First-principles data

- TaW2MoSe8 (space group Cm): r2SCAN+D3(BJ)-ATM near-Fermi-level density of states (DOS, window half-width ≈ 0.4 eV) 0.252 states/eV per atom
- SSe7Sn3Ta (space group P3m1): r2SCAN+D3(BJ) near-Fermi-level density of states (DOS, window half-width ≈ 0.4 eV) 0.195 states/eV per atom